DFT results

compound & case & theory & Wiberg bond order between the central Nb and the leaving N & IAO atomic charge at the Nb centre [e] & IAO-derived partial atomic charge on the N being displaced [e] \\
\hline
the third transition state in the aqueous cleavage of the Nb-N bond of NbO(OH)2-NHNbO(OH)2 (a cluster model of the oxidised surface of a nitride of Nb) by H3PO4 & 3 further explicit waters, etchant at 1 mol/L, a path on which the metal first binds the new group; at this point: Nb-N breaks & ωB97M-V/SMD//B3LYP-D4 & 0.08 & 1.84 & -0.91 \\